Calculated properties

ordered YTe0.5Se0.5 in P63/mmc, no. 194, point defect Te_Se^0, 32-atom cell / r2SCAN / average outward displacement of the defect's nearest neighbors: 0.151 Å / maximum atomic displacement in the host lattice: 0.152 Å
ordered Mg0.5Hg0.5Te in I-42d, no. 122, (110) surface plane, 6.8 Å film / HSE06 / theoretical bandgap: 2.24 eV
Sr2Sb2Te in I4/mmm, no. 139, (101) surface plane, 4.2 Å film / r2SCAN / E_surf: 0.36 J/m²
Hf2PdCu2 in P4/mbm, no. 127, (100) surface plane, 13.6 Å film / LDA / work function: 4.02 eV